Calculated properties

With HSE, we obtain for an oxygen–titanium divacancy (VO–VTi) in rutile (titanium dioxide) (charge -1, spin 1/2, about C1 symmetry, nucleus: Ti with 6 O at 1.75 to 2.14 Å, 1.98 Å from the atom with the most spin) (remark: this charge is never the stable one) a principal titanium-47 hyperfine parameter closest to zero of 3.98 MHz, a principal value of A(⁴⁷Ti) with the second-largest magnitude of 4.37 MHz, a ⁴⁷Ti principal hyperfine coupling constant (largest in magnitude) of 4.85 MHz and a core-polarization (CP) term of the ⁴⁷Ti contact hyperfine interaction of -1.46 MHz.